Simulation summary

GaAuMg2Sr (100) in No. 107, 4.4 Å film by TM => calculated band gap 0.00 eV
Al2B4N5P in No. 146, freestanding sheet, 1 layer by evGW0@r2SCAN => calculated band gap 4.11 eV
Cu4Ag (110) in No. 139, 5.6 Å film by HSE06 hybrid DFT => calculated band gap 0.00 eV
KH2N in No. 18 by HSE06 hybrid DFT => calculated band gap 3.77 eV